We ran ωB97X-D3(BJ) on gaseous AlCl(OEt)⁺ (singlet, cation of: chloro(ethoxo)aluminium) and found that its zero-point energy EZP is 1.967 eV.
When gaseous SnMeI3⁺ (doublet, cation of: triiodo(methyl)tin) is calculated with ωB97X-D3(BJ), the zero-point energy EZP is 1.051 eV, the harmonic wavenumber of the lowest-frequency vibration is 46 cm^-1 and the highest harmonic frequency is 3208 cm^-1.
We ran ωB97X-D3(BJ) on gaseous RuO(OH) (name: hydroxooxoruthenium) (remark: a ground state's spin is unsure) and found that its zero-point energy EZP is 0.426 eV.
We ran ωB97X-D3(BJ) on gaseous Mg(EtCp)2 (name: bis(ethylcyclopentadienyl)magnesium) and found that its zero-point energy EZP is 7.698 eV.
We ran ωB97X-D3(BJ) on gaseous RhH(PF3)4 (name: hydridotetrakis(trifluorophosphine)rhodium) and found that its zero-point energy EZP is 1.394 eV.
We ran ωB97X-D3(BJ) on gaseous Te(SiMe3)⁻ (singlet, anion of: (trimethylsilyl)tellurium) and found that its zero-point energy EZP is 3.035 eV.
When gaseous c-C5H10 (name: cyclopentane) is calculated with ωB97X-D3(BJ), the zero-point energy EZP is 3.856 eV.
We ran ωB97X-D3(BJ) on gaseous RuMeF3⁺ (doublet, rearranged, cation of: trifluoro(methyl)ruthenium) (remark: a ground state's spin is unsure; lacks the spin-orbit correction) and found that its zero-point energy EZP is 1.225 eV, its harmonic wavenumber of the lowest-frequency vibration is 34 cm^-1 and its highest harmonic frequency is 3248 cm^-1.
When gaseous IrCp(CO)(OH2) (name: aqua(carbonyl)(cyclopentadienyl)iridium) is calculated with ωB97X-D3(BJ), the zero-point energy EZP is 3.223 eV.
When gaseous Ti(tBu)Cl3⁻ (doublet, anion of: (tert-butyl)trichlorotitanium) is calculated with ωB97X-D3(BJ), the zero-point energy EZP is 3.359 eV.
When gaseous InEt2Cl (name: chlorodiethylindium) is calculated with ωB97X-D3(BJ), the zero-point energy EZP is 3.569 eV.
We ran ωB97X-D3(BJ) on gaseous Ta(SH)2⁻ (triplet, anion of: bis(sulfanyl)tantalum) (remark: a ground state's spin is unsure) and found that its zero-point energy EZP is 0.433 eV, its harmonic wavenumber of the lowest-frequency vibration is 68 cm^-1 and its highest harmonic frequency is 2448 cm^-1.
We ran ωB97X-D3(BJ) on gaseous ReO2 (name: rhenium dioxide) and found that its zero-point energy EZP is 0.144 eV.
When gaseous CuCl(OH)⁻ (singlet, anion of: chloro(hydroxo)copper) is calculated with ωB97X-D3(BJ), the zero-point energy EZP is 0.354 eV.
We ran ωB97X-D3(BJ) on gaseous InMe2(NH2) (name: amidodimethylindium) and found that its zero-point energy EZP is 2.612 eV.
We ran ωB97X-D3(BJ) on gaseous Zn(NEt2) (name: (diethylamido)zinc) and found that its zero-point energy EZP is 3.760 eV.
We ran ωB97X-D3(BJ) on gaseous ReOF⁺ (quartet, cation of: fluorooxorhenium) and found that its zero-point energy EZP is 0.131 eV.
When gaseous Mo(Me-amd)2⁻ (doublet, rearranged, anion of: bis(N,N'-dimethylacetamidinato)molybdenum) is calculated with ωB97X-D3(BJ) (remark: the ion is at best metastable), the zero-point energy EZP is 7.108 eV.
When gaseous SiH(NMe2)2⁺ (singlet, cation of: bis(dimethylamido)hydridosilicon) is calculated with ωB97X-D3(BJ), the zero-point energy EZP is 4.828 eV.
When gaseous Ta(O)Me⁺ (doublet, cation of: methyloxotantalum) is calculated with ωB97X-D3(BJ), the zero-point energy EZP is 1.019 eV, the harmonic wavenumber of the lowest-frequency vibration is 116 cm^-1 and the highest harmonic frequency is 3131 cm^-1.
When gaseous NiI(NH2)⁻ (doublet, anion of: amidoiodonickel) is calculated with ωB97X-D3(BJ), the zero-point energy EZP is 0.649 eV, the harmonic wavenumber of the lowest-frequency vibration is 89 cm^-1 and the highest harmonic frequency is 3641 cm^-1.
We ran ωB97X-D3(BJ) on gaseous SiF3(acac)⁻ (doublet, anion of: (acetylacetonato)trifluorosilane) and found that its zero-point energy EZP is 3.299 eV.
We ran ωB97X-D3(BJ) on gaseous MoCpMe⁺ (quartet, cation of: (cyclopentadienyl)(methyl)molybdenum) and found that its zero-point energy EZP is 3.236 eV.
When gaseous IrBr(CO)3 (name: bromotricarbonyliridium) is calculated with ωB97X-D3(BJ), the zero-point energy EZP is 0.722 eV, the harmonic wavenumber of the lowest-frequency vibration is 44 cm^-1 and the highest harmonic frequency is 2277 cm^-1.
We ran ωB97X-D3(BJ) on gaseous TaBr⁺ (quartet, cation of: tantalum monobromide) and found that its zero-point energy EZP is 0.020 eV and its harmonic frequency ωe is 324 cm^-1.
We ran ωB97X-D3(BJ) on gaseous WO2S⁺ (doublet, cation of: dioxosulfidotungsten) and found that its zero-point energy EZP is 0.210 eV.
When gaseous W(CO)4(SMe2)⁺ (doublet, cation of: tetracarbonyl(dimethyl sulfide)tungsten) is calculated with ωB97X-D3(BJ), the zero-point energy EZP is 3.025 eV.
We ran ωB97X-D3(BJ) on gaseous Ni(CO)2(N2)⁺ (doublet, cation of: dicarbonyl(dinitrogen)nickel) and found that its zero-point energy EZP is 0.619 eV, its harmonic wavenumber of the lowest-frequency vibration is 50 cm^-1 and its highest harmonic frequency is 2506 cm^-1.
When gaseous TiBr2⁻ (quartet, anion of: titanium dibromide) is calculated with ωB97X-D3(BJ) (remark: a ground state's spin is unsure), the zero-point energy EZP is 0.033 eV.
We ran ωB97X-D3(BJ) on gaseous SiHFCl⁺ (singlet, cation of: chlorofluorosilyl radical) and found that its zero-point energy EZP is 0.357 eV.
We ran ωB97X-D3(BJ) on gaseous HfCl3(StBu)⁺ (doublet, cation of: (tert-butanethiolato)trichlorohafnium) and found that its zero-point energy EZP is 3.466 eV.
When gaseous SeEtF⁺ (doublet, cation of: ethylfluoroselenium) is calculated with ωB97X-D3(BJ), the zero-point energy EZP is 1.853 eV.